Computed values

Compound & Space group & Case & Theory & Remark & Result \\
\hline
a-In–Ga–Zn–O with cation ratio In:Ga:Zn = 1:1:2 & - & O atom (bonded to 1 Ga and 2 Zn; 3.71 Å from the defect) at an O vacancy holding one H (charge -1; as H on metal; the missing O was bonded to 2 In and 2 Zn; nearest metals In at 1.7 Å, Zn at 1.9 Å, Zn at 2.0 Å, Zn at 2.6 Å and Zn at 3.3 Å) & r²SCAN & such values missed their lab check; a learned potential made the glass; it may ionize in a larger cell; metals trap two of the electrons, and in HSE06 such forms are almost never as stable as charge +1; includes a lasting rearrangement of the glass & ¹⁷O QCC (C_Q) 4.28 MHz; EFG tensor asymmetry 0.71 \\
SiH3 adsorbed on Si-terminated IrSi(011) (axes b < a < c) precovered with 3.2 (Cp) per nm² & - & periodic surface cell of 1.57 square nanometres & rev-vdW-DF2 & this method missed its lab check on clean surfaces & formation energy relative to SiH$_{4}$(g) and H$_{2}$(g) -1.62 eV \\
gas-phase reaction Si(CH3)3(OCH3) + B(OH)(OSiH3)2 → Si(CH3)3(OB(OSiH3)2) + CH3OH & - & second reactant: a molecular model of boron's hydroxyl; surface modeled: silica & transition-state theory with Eckart tunneling on ωB97M-V//ωB97X-D3(BJ) & not checked against measurements & log10 of the ratio of reaction rate to collision rate at 100 °C in the high-pressure limit -21.9; log10 of the ratio of reaction rate to collision rate at 200 °C in the high-pressure limit -18.8; log10 of the ratio of reaction rate to collision rate at 300 °C in the high-pressure limit -16.8; log10 of the ratio of reaction rate to collision rate at 400 °C in the high-pressure limit -15.3 \\
amorphous InGaZnO4 & - & Ga atom (neighbours O at 1.82, 1.87 and 1.91 Å; H at 1.57 Å; nearest metal In at 2.91 Å; 1.57 Å from the defect) at interstitial H (charge -1; as H on metal; nearest metals Ga at 1.6 Å, In at 2.1 Å, In at 2.7 Å, Zn at 3.3 Å and In at 3.4 Å) & r2SCAN ΔSCF & not checked against measurements; a learned potential made the glass; usually not the lowest form at this charge; without the cell's charged background, about 0.2 eV higher per unit of positive charge & Ga 2p BE shift vs. mean Ga BE of the defect-free film -0.35 eV \\
intermetallic WAl$_{5}$ & P6$_{3}$22, #182 & (0001) surface, outer planes as cut: Al3/Al2W/Al3/Al2W at depths of 0.0/2.2/4.4/6.6 Å & optB88-vdW//rev-vdW-DF2 & not checked against measurements & γ$_{surf}$ (at mid-range chemical potentials) 1.2 J m⁻² \\
amorphous GaZnO_x (Ga/Zn = 2/1) & - & Ga atom (bonded to 4 O; 3.33 Å from the defect) at an O vacancy holding one H (charge -1; as H on metal; the missing O was bonded to 2 Ga and 1 Zn; nearest metals Ga at 1.3 Å, Ga at 2.0 Å, Zn at 2.1 Å, Ga at 3.1 Å and Ga at 3.3 Å) & HSE06 on r2SCAN geometries & such values missed their lab check; a learned potential made the glass; metals trap two of the electrons, and in HSE06 such forms are almost never as stable as charge +1 & C_Q (e²qQ/h) of ⁷¹Ga -18.4 MHz \\
ZrO$_{2}$ (polar orthorhombic Pca2₁) doped with Al on 6.25% of the cation sublattice and charge-balanced by vacancies on 1.56% of O sites & - & (111) film, -1% biaxial strain, Zr$_{30}$Al$_{2}$O$_{63}$ SQS cell, homogeneous polarization switching via Pbcm with O crossing the cation planes & HSE06 on r2SCAN+rVV10 geometries & the polar phase is strongly distorted & computed band gap (at the transition state) 4.9 eV \\
diamond-cubic Ge & Fd-3m & Li on Ge's site, charge -3, Li relaxed off the site, like an interstitial beside a vacancy, no free-carrier scattering & r2SCAN + T-matrix and Boltzmann transport & this method missed its lab check on dopants that give free carriers; rough, as its electronic state depends on the k-points; rough, as an atom is too loosely held to be harmonic; sensitive to a small gap between the defect's levels & 300 K lattice thermal conductivity at a defect density of 1E17 cm-3 60.1 W/(m K); lattice thermal conductivity κ$_{L}$ (300 K, 1e18 defects/cm³) 58.1 W/(m K); lattice thermal conductivity (LTC) with 1 × 10^19 defects/cm^3 at room temperature 46.3 W/(m K); κ$_{latt}$(300 K) at a defect concentration of 1×10²⁰ cm⁻³ 21.9 W/(m K) \\
isolated neutral Sb–W atom pair & - & lowest state found, referenced to the free atoms & scalar-relativistic r2SCAN & not checked against measurements & interaction energy ΔE$_{int}$ at 0.9 Å 457.8 eV; interaction energy ΔE$_{int}$ at 1 Å 291.1 eV \\
gaseous GeH3(NCO)⁻ & - & doublet, anion of: (isocyanato)germane & ωB97X-D3(BJ) & - & Hirshfeld charge q(Ge) 0.04 e; least positive Hirshfeld partial charge among the hydrogen atoms -0.16 e; maximum Hirshfeld partial charge among the H atoms -0.12 e; Hirshfeld charge on the isocyanato ligand -0.65 e; Ge Hirshfeld spin population 0.62; lowest Hirshfeld spin population on a single H atom 0.02 \\
thermal ALD of CuAl2 on Al-terminated θ-CuAl2(001) from Cu(P(CH3)3)Cp, then AlCl3, then H2 & - & doses: 10 Pa for 2 s then 100 Pa for 10 s then 100 Pa for 10 s, with 5 s purges & a mean-field microkinetic model on rev-vdW-DF2 (worse than guessing on published processes) & this model missed its lab check; the precursor already loosens a ligand as it lands; the model has no sink for the precursor's carbon, so any that stays limits growth; some by-products' volatility is assumed; saturation is unsure, as dense layers rebuild the surface; self-limited growth, off the film's composition, with solid C favoured & net Al gain per ALD cycle at a substrate temperature of 400 °C 0.00 atoms/nm²; net Cu gain per ALD cycle at a substrate temperature of 400 °C 0.38 atoms/nm² \\
Mo(110) with half a monolayer of O adsorbed at three-fold hollows in a (2×1) pattern & - & surface Mo atom (bonded to 2 O and 10 Mo, and to S of the adsorbate; 1.1 Å below the adsorbate-free surface's top heavy atom) beside reacted MeSH (split into CH3S (on Mo) and H (on Mo)), surface concentration Γ = 0.89 nm⁻² & RPBE ΔSCF on r2SCAN+rVV10 geometries & its lab check passed, but had no case like this; other products may be lower & Mo 3d5/2 core-level binding energy relative to E$_{F}$ (calibrated against one experimental peak) 228.28 eV; Mo 3d5/2 CLS relative to the substrate component 0.38 eV \\
fluorinated α-Al2O3(0001), with 15.3 bridging F per nm² & - & recoil ejection of O from the surface, individual trajectory of oxygen recoiling perpendicularly outward from 2.07 Å below the slab's highest atom, initial kinetic energy 23.24 eV, 4 O–Al bonds to the surface, 0 K, 1.37 nm² cell & r2SCAN molecular dynamics & - & kinetic energy of O along the surface normal at t = 58.33 fs 0.86 eV; kinetic energy of O along the surface normal at t = 73.47 fs 0.82 eV; kinetic energy of O along the surface normal at t = 91.91 fs 0.78 eV; kinetic energy of O along the surface normal at t = 106.66 fs 0.75 eV \\
a-In–Ga–Zn–O with cation ratio In:Ga:Zn = 3:1:2 & - & Zn atom (bonded to 4 O at 1.95 to 2.04 Å), defect-free, melt-quenched sample 1 & LAK on r2SCAN geometries & such values missed their lab check; a learned potential made the glass & ⁶⁷Zn quadrupolar coupling constant C_Q -15.5 MHz \\
the aqueous reaction HF + GeH(OH)(GeH3)2 → GeH4 + GeHF(OH)(GeH3) & - & undissociated molecules at 1 mol/L in pure water, no explicit solvent & LC-ωPBE-D3(BJ)/SMD//B3LYP-D4 & checked against only a few measurements; the continuum hydrates HF too weakly & reaction free energy at 25 °C -45.6 kJ/mol \\
MgCl$_{2}$(10$\bar{1}$4) & - & reaction Mg* + 2 Cl* + 2 HI(g) → Mg vacancy + MgI2(g) + 2 HCl(g) at a top Mg atom (originally bonded to 5 Cl), in-plane supercell area: 1.56 nm2 & rev-vdW-DF2//r2SCAN+rVV10 & r2SCAN+rVV10 missed its lab check on which materials etch & overall reaction energy per atom removed 2.98 eV \\